Simulation summary

tetragonal Bi₂LuO₄Cl [P4/mmm]; HSE06; electronic permittivity: 4.81; lowest optical vibration at Γ: 57 cm⁻¹; highest vibration at Γ, with the longitudinal shift: 569 cm⁻¹
rhombohedral ScAgS₂ [R3̄m]; r2SCAN+rVV10; lowest optical vibration: 50 cm⁻¹; highest vibration at Γ, with the longitudinal shift: 363 cm⁻¹; frequency of Ag in step with its own copies: 55 cm⁻¹
hexagonal Rh₆ThAs₄ [P6̄m2]; r2SCAN; density: 10.90 g/cm³; energy above competing phases: 27 meV/atom; cohesive energy: 5.29 eV/atom; states at Fermi level: 0.47 per eV per atom
cubic SnTb₃LiTe₃ [Pm3̄m]; r2SCAN; formation energy: -1.43 eV per atom
orthorhombic RbTaO₄H₂ [Pnma]; r2SCAN; magnetic moment: 0.00 μB per atom
rhombohedral BiKS₂ [R3̄m]; r2SCAN+rVV10; hole mass in the heaviest direction: 16.87 mₑ; holes' distance to the next band at their edge: 0.93 eV; electrons' least distance to the next band, among the states near their edge: 1.32 eV; holes' least distance to the next band, among the states near their edge: 0.59 eV; greatest mass of either carrier in any direction: 16.87 mₑ
orthorhombic CaTe₂Br [Cmcm], wavelength: 633, thickness: 10; r2SCAN+rVV10; yellowness b*: 6; chroma C*: 7; share of sunlight that a flat surface absorbs: 34 %; transmittance of daylight through a film 10 nm thick: 83 %; width of the hyperbolic range of photon energy: 2.99 eV; contrast of the reflectance between polarisations at 633 nm: 76 points
LiCaNb [P4/nmm]; r2SCAN; volume: 25.4 Å³ per atom
orthorhombic RbBr₂Cl [Pnma]; G0W0 with spin-orbit coupling; calculated band gap: 4.69 eV
cubic PbCsF₃ [Pm3̄m]; r2SCAN+rVV10; calculated band gap: 3.04 eV
triclinic SnGa₂SiS₆ [P1]; r2SCAN with spin-orbit coupling; spin splitting at the valence edge in r2SCAN: 1 meV; Rashba coefficient of the valence edge in r2SCAN: 0.03 eV Å; spin splitting at the conduction edge in r2SCAN: 83 meV; valley splitting of the valence edge in r2SCAN: 0.000 meV
NaRe2O6 [Fm-3m]; r2SCAN; volume: 12.1 Å³ per atom
tetragonal CaCs₂H₄ [I4/mmm]; DD-RSH-CAM with spin-orbit coupling; calculated excess of the least direct gap over the band gap by DD-RSH-CAM: 0.03 eV
trigonal Zr₃Te₄S₂ [P3m1]; r2SCAN+D4; volume: 28.7 Å³ per atom
tetragonal In₃HgPd₄ [P4/mmm]; PBEsol; calculated band gap: 0.00 eV
orthorhombic YPTe [Pnma]; r2SCAN, of the electrons alone, at long wavelengths; refractive index: 3.839; birefringence: 0.294
rhombohedral TaSn₂AlO₆ [R3]; HSE06; magnetic moment: 0.00 μB per atom
hexagonal ZnLi₂Si [P6₃/mmc]; linear response in r2SCAN; electron-phonon coupling λ: 0.19
cubic Ru₂TbSb [Fm3̄m]; r2SCAN; volume: 17.6 Å³ per atom
orthorhombic AlNaRb₂Sb₂ [Ibam]; DD-RSH-CAM with spin-orbit coupling; calculated excess of the least direct gap over the band gap by DD-RSH-CAM: 0.21 eV
monoclinic SnBrF [P2₁]; r2SCAN+rVV10; static dielectric constant: 20.8
orthorhombic LiSbS₂ [Fdd2]; r2SCAN+rVV10; formation energy: -0.78 eV per atom
orthorhombic ScOF [Pmmn]; r2SCAN+D4; formation energy: -4.07 eV per atom
tetragonal Bi₅O₄S₂Cl₃ [I4mm]; r2SCAN+rVV10 (remark: or more); electron mass in the heaviest direction: 50 mₑ; hole mass in the heaviest direction: 50 mₑ
hexagonal SnLiP [P6₃mc]; r2SCAN; density: 3.84 g/cm³; energy above competing phases: 45 meV/atom; cohesive energy: 3.10 eV/atom
Zn2SnO4 [P4122], carriers: electrons; HSE06 with spin-orbit coupling where it matters; electron effective mass: 0.27 electron masses; vs experiment: Zn2SnO4 (Fd-3m): electron mass 0.23 m_e
hexagonal SrNaP [P6̄2m]; G0W0 with the Wannier-Mott model (from r2SCAN); energy of the lowest direct exciton by G0W0 and the Bethe-Salpeter equation: 2.49 eV
CuBi₂Sr₂O₆ (Bi2201) [I4/mmm]; r2SCAN, from the optical spectrum; plasma energy of the free electrons: 2.93 eV
PbICl [P4/nmm]; rev-vdW-DF2; density: 6.68 g/cm³; energy above competing phases: 15 meV/atom
SnTi₂C MAX phase; PBEsol, at 300 K with vibrations; volume at 300 K with vibrations by PBEsol: 14.68 Å³ per atom
NaBe4AlP4 [I-4m2]; r2SCAN+rVV10; magnetic moment: 0.00 μB per atom
cubic AlCu₂Li [Fm3̄m]; phonons alone in r2SCAN, at 300 K; mean free path of electrons at 300 K in r2SCAN: 18.9 nm